tetragonal FrRbK2OCl2 (space group I4mm, tetragonal)
functional: PET-MAD-S 1.6 (machine-learned potential)
shear modulus (Hill average): 8.01 GPa
Young's modulus (Hill average): 20.43 GPa
elastic constant C11: 35.09 GPa
elastic constant C12: 8.36 GPa
elastic constant C13: 7.67 GPa
elastic constant C33: 22.37 GPa

hexagonal ordered NaSe0.5S0.5 (space group P63mc, hexagonal)
functional: LDA
shear modulus (Hill average): 14.76 GPa
Young's modulus (Hill average): 38.18 GPa
highest zone-centre vibration of the computed cell: 344.0 cm⁻¹
energy of mixing from NaSe and NaS in the P63/mmc structure: 11.48 meV/atom
Poisson's ratio (Hill average): 0.293
longitudinal speed of sound in a polycrystal: 4.110 km/s

monoclinic Cu3AuAg (space group C2/c, monoclinic)
functional: PET-OMat-S (machine-learned potential)
shear modulus (Hill average): 27.35 GPa
Young's modulus (Hill average): 76.52 GPa
highest zone-centre vibration of the computed cell: 213.5 cm⁻¹
energy of mixing from Au4Ag and Cu4Ag in the Immm structure: -6.195 meV/atom
Poisson's ratio (Hill average): 0.399
longitudinal speed of sound in a polycrystal: 3.764 km/s

SrBaO4 (space group C2/m)
functional: PET-MAD-S 1.6 (machine-learned potential)
shear modulus (Hill average): 43.55 GPa
Young's modulus (Hill average): 110.1 GPa
Poisson's ratio (Hill average): 0.264
longitudinal speed of sound in a polycrystal: 5.082 km/s
transverse speed of sound in a polycrystal: 2.877 km/s
elastic Debye temperature: 384.6 K

orthorhombic Sn2PbSiO8 (space group Cmm2, orthorhombic)
functional: PET-OMAD-S (machine-learned potential)
shear modulus (Hill average): 86.65 GPa
Young's modulus (Hill average): 225.7 GPa
Poisson's ratio (Hill average): 0.302
longitudinal speed of sound in a polycrystal: 6.490 km/s
transverse speed of sound in a polycrystal: 3.455 km/s
elastic Debye temperature: 509.9 K

cubic KZnSb (space group F-43m, cubic)
functional: LDA
shear modulus (Hill average): 14.27 GPa
Young's modulus (Hill average): 38.06 GPa
elastic constant C11: 87.34 GPa
elastic constant C12: 13.58 GPa
elastic constant C44: 6.60 GPa
Poisson's ratio (Hill average): 0.334

cubic Co4HfV3 (space group Im-3m, cubic)
functional: PET-OMat-S (machine-learned potential)
shear modulus (Hill average): 69.35 GPa
Young's modulus (Hill average): 184.1 GPa
highest zone-centre vibration of the computed cell: 264.1 cm⁻¹
energy of mixing from CoV and CoHf in the Pm-3m structure: 60.15 meV/atom
Poisson's ratio (Hill average): 0.327
longitudinal speed of sound in a polycrystal: 5.488 km/s

orthorhombic Mg2ZrO4 (space group Pbam, orthorhombic)
functional: PET-MAD-S 1.6 (machine-learned potential)
shear modulus (Hill average): 79.28 GPa
Young's modulus (Hill average): 201.1 GPa
Poisson's ratio (Hill average): 0.268
longitudinal speed of sound in a polycrystal: 7.699 km/s
transverse speed of sound in a polycrystal: 4.332 km/s
elastic Debye temperature: 636.8 K

monoclinic HgZn3Te3S (space group Cm, monoclinic)
functional: PET-OMAD-S (machine-learned potential)
shear modulus (Hill average): 20.48 GPa
Young's modulus (Hill average): 54.07 GPa
highest zone-centre vibration of the computed cell: 265.2 cm⁻¹
energy of mixing from HgZn3S4 and HgZn3Te4 in the Cm structure: 36.48 meV/atom
Poisson's ratio (Hill average): 0.320
longitudinal speed of sound in a polycrystal: 3.532 km/s

monoclinic Mg3PI3 (space group Pm, monoclinic)
functional: GGA-PBEsol
shear modulus (Hill average): 8.31 GPa
Young's modulus (Hill average): 21.80 GPa
Poisson's ratio (Hill average): 0.312
longitudinal speed of sound in a polycrystal: 2.991 km/s
transverse speed of sound in a polycrystal: 1.563 km/s

hexagonal HgZnSSe (space group P63mc, hexagonal)
functional: GGA-PBEsol
shear modulus (Hill average): 21.17 GPa
Young's modulus (Hill average): 57.04 GPa
elastic constant C11: 89.84 GPa
elastic constant C12: 50.44 GPa
elastic constant C13: 42.80 GPa

orthorhombic Nb2MoAl9 (space group Fmmm, orthorhombic)
functional: PET-OMat-S (machine-learned potential)
shear modulus (Hill average): 92.74 GPa
Young's modulus (Hill average): 224.7 GPa
highest zone-centre vibration of the computed cell: 395.4 cm⁻¹
Poisson's ratio (Hill average): 0.211
longitudinal speed of sound in a polycrystal: 7.406 km/s
transverse speed of sound in a polycrystal: 4.480 km/s

SrBePH (space group P3m1)
functional: PET-OMAD-S (machine-learned potential)
shear modulus (Hill average): 50.75 GPa
Young's modulus (Hill average): 120.7 GPa
elastic constant C11: 147.5 GPa
elastic constant C12: 36.17 GPa
elastic constant C13: 31.33 GPa
elastic constant C33: 99.91 GPa

tetragonal Pt2ZnCu5 (space group I4/mmm, tetragonal)
functional: PET-OMAD-S (machine-learned potential)
shear modulus (Hill average): 60.90 GPa
Young's modulus (Hill average): 164.4 GPa
elastic constant C11: 285.2 GPa
elastic constant C12: 110.0 GPa
elastic constant C13: 155.3 GPa
elastic constant C33: 232.3 GPa

TiAgIn (space group P63/mmc)
functional: PET-OMat-S (machine-learned potential)
shear modulus (Hill average): 40.85 GPa
Young's modulus (Hill average): 106.1 GPa
elastic constant C11: 168.2 GPa
elastic constant C12: 79.28 GPa
elastic constant C13: 40.70 GPa
elastic constant C33: 142.8 GPa

TaW2Mo2C5 (space group P3m1)
functional: MACE-MPA-0 (machine-learned potential)
shear modulus (Hill average): 167.6 GPa
Young's modulus (Hill average): 441.8 GPa
elastic constant C11: 641.4 GPa
elastic constant C12: 263.0 GPa
elastic constant C13: 271.7 GPa
elastic constant C33: 765.6 GPa